Simulation summary

Crystal, Symmetry, System, Functional, Remark, Result
rutile TiO2, P42/mnm, "Tc on Ti's site, charge -2, spin 3/2, about Cs symmetry, nucleus: O with 2 Ti at 1.86 to 1.94 Å and 1 Tc at 2.05 Å, 2.05 Å from the atom with the most spin, mean of 2 alike", PBEsol on HSE06 geometries, this charge is never the stable one, ¹⁷O Fermi contact term -0.40 MHz; ¹⁷O anisotropic HFCC A_aniso (A∥ = A_iso + 2A_aniso) -1.85 MHz; nuclear quadrupole coupling constant of ¹⁷O -2.63 MHz; integrated spin magnetization in the atom's Voronoi volume 0.045 electrons
monoclinic HfO2, P21/c, "S on O's site next to a vacancy of Hf, charge -1, spin 1/2, on the O site with 3 Hf at a mean 2.08 Å, about C1 symmetry, nucleus: O with 3 Hf at 2.03 to 2.18 Å, 5.01 Å from the atom with the most spin", DFT-HSE06, this charge is never the stable one, ¹⁷O Fermi contact term -2.50 MHz; ¹⁷O anisotropic HFCC A_aniso (A∥ = A_iso + 2A_aniso) -1.58 MHz; integrated spin magnetization in the atom's Voronoi volume 0.009 electrons; spin-up minus spin-down p occupation in the atom's PAW sphere 0.007 electrons
β-gallium sesquioxide, -, "Au_Ga, charge -1, spin 1/2, on the Ga site with 6 O at a mean 2.00 Å, about C1 symmetry, nucleus: O with 3 Ga at 1.85 to 2.08 Å and 1 Au at 2.17 Å, 2.17 Å from the atom with the most spin", r²SCAN on HSE06 geometries, in a test radical the isotropic part was over 25% off the all-electron value, ¹⁷O Fermi contact term -66.0 MHz; ¹⁷O anisotropic HFCC A_aniso (A∥ = A_iso + 2A_aniso) -18.3 MHz
hafnium zirconate, Pc, "Y_Hf-Mg_Hf, polar orthorhombic phase, Hf and Zr in alternate (001) planes, charge 0, spin 1/2, about C1 symmetry, nucleus: O with 2 Hf at 2.09 to 2.13 Å, 1 O at 2.17 Å and 1 Zr at 2.21 Å, 2.17 Å from the atom with the most spin", DFT-HSE06, "a lower, rearranged state exists", ¹⁷O Fermi contact term -60.9 MHz; ¹⁷O anisotropic HFCC A_aniso (A∥ = A_iso + 2A_aniso) -58.8 MHz; nuclear quadrupole coupling constant of ¹⁷O -5.02 MHz; EFG asymmetry parameter η 0.14; integrated spin magnetization in the atom's Voronoi volume 0.357 electrons; s-projected spin magnetization within the atom's PAW sphere 0.010 electrons
rocksalt magnesium monoxide, -, "Na_Mg-B_Mg, charge +1, spin 1/2, about C1 symmetry, nucleus: O with 4 Mg at 2.02 to 2.15 Å and 1 Na at 2.27 Å, with the most spin", PBEsol on HSE06 geometries, -, ¹⁷O Fermi contact term -17.0 MHz; ¹⁷O anisotropic HFCC A_aniso (A∥ = A_iso + 2A_aniso) -73.2 MHz; nuclear quadrupole coupling constant of ¹⁷O -8.92 MHz; integrated spin magnetization in the atom's Voronoi volume 0.498 electrons
rutile SnO2, P42/mnm, "Pd on Sn's site, charge -1, spin 1/2, about C2h symmetry, nucleus: O with 1 Pd at 2.03 Å and 2 Sn at 2.05 Å, 2.03 Å from the atom with the most spin, mean of 2 alike", r²SCAN on HSE06 geometries, in a test radical the isotropic part was over 25% off the all-electron value, ¹⁷O Fermi contact term -24.5 MHz; ¹⁷O anisotropic HFCC A_aniso (A∥ = A_iso + 2A_aniso) -1.93 MHz
corundum (aluminum(III) oxide), -, "Ga_Al-Ga_Al, charge -1, spin 1/2, about C1 symmetry, nucleus: O with 3 Al at 1.81 to 1.93 Å, 2.27 Å from the atom with the most spin", r²SCAN on HSE06 geometries, this charge is never the stable one; in a test radical the isotropic part was over 25% off the all-electron value, ¹⁷O Fermi contact term -59.5 MHz; ¹⁷O anisotropic HFCC A_aniso (A∥ = A_iso + 2A_aniso) -5.60 MHz
baddeleyite (zirconium(IV) oxide), -, "Nb_Zr-Ge_Zr, charge 0, spin 1/2, about C1 symmetry, nucleus: O with 3 Zr at 2.10 to 2.22 Å, 2.42 Å from the atom with the most spin", r²SCAN on HSE06 geometries, this charge is never the stable one; in a test radical the isotropic part was over 25% off the all-electron value, ¹⁷O Fermi contact term -41.9 MHz; ¹⁷O anisotropic HFCC A_aniso (A∥ = A_iso + 2A_aniso) -9.08 MHz
α-quartz germanium(IV) oxide, P3₁21, "Va_O-Al_Ge, charge 0, spin 1/2, about C1 symmetry, nucleus: O with 2 Ge at 1.74 Å, 4.43 Å from the atom with the most spin", PBEsol on HSE06 geometries, -, ¹⁷O Fermi contact term -10.6 MHz; ¹⁷O anisotropic HFCC A_aniso (A∥ = A_iso + 2A_aniso) -1.32 MHz; nuclear quadrupole coupling constant of ¹⁷O -7.42 MHz; integrated spin magnetization in the atom's Voronoi volume 0.009 electrons
wurtzite zinc monoxide, -, "Li_Zn-Li_Zn, charge -1, spin 1/2, about C1 symmetry, nucleus: O with 2 Zn at 1.98 to 1.99 Å and 1 Li at 2.04 Å, with the most spin", DD-PBE0 on HSE06 geometries, -, ¹⁷O Fermi contact term -44.8 MHz; ¹⁷O anisotropic HFCC A_aniso (A∥ = A_iso + 2A_aniso) -126 MHz; nuclear quadrupole coupling constant of ¹⁷O -14.5 MHz; integrated spin magnetization in the atom's Voronoi volume 0.857 electrons
hafnium(IV) silicate, I4₁/amd, "P_Si-N_O, charge -1, spin 1/2, about C1 symmetry, nucleus: O with 1 P at 1.55 Å and 2 Hf at 2.24 Å, 2.24 Å from the atom with the most spin", DFT-HSE06, this charge is never the stable one, ¹⁷O Fermi contact term 8.00 MHz; ¹⁷O anisotropic HFCC A_aniso (A∥ = A_iso + 2A_aniso) -1.07 MHz; nuclear quadrupole coupling constant of ¹⁷O -5.28 MHz; EFG asymmetry parameter η 0.48; integrated spin magnetization in the atom's Voronoi volume 0.045 electrons; s-projected spin magnetization within the atom's PAW sphere -0.001 electrons
alpha-quartz SiO2, P3221, "As on Si's site next to S on O's site, charge 0, spin 1/2, about C1 symmetry, nucleus: O with 2 Si at 1.61 Å, 6.27 Å from the atom with the most spin", PBEsol on HSE06 geometries, -, ¹⁷O Fermi contact term -5.92 MHz; ¹⁷O anisotropic HFCC A_aniso (A∥ = A_iso + 2A_aniso) -1.89 MHz; nuclear quadrupole coupling constant of ¹⁷O -4.85 MHz; integrated spin magnetization in the atom's Voronoi volume 0.011 electrons
cubic yttrium sesquioxide, -, "Oᵢ-Zr_Y, charge 0, spin 1/2, on the Y site with 6 O at a mean 2.28 Å, about C1 symmetry, nucleus: O with 1 Zr at 2.12 Å, 1 O at 2.17 Å and 3 Y at 2.30 to 2.52 Å, part of the defect and with the most spin", r²SCAN on HSE06 geometries, this charge is never the stable one; in a test radical the isotropic part was over 25% off the all-electron value, ¹⁷O Fermi contact term -84.6 MHz; ¹⁷O anisotropic HFCC A_aniso (A∥ = A_iso + 2A_aniso) -89.9 MHz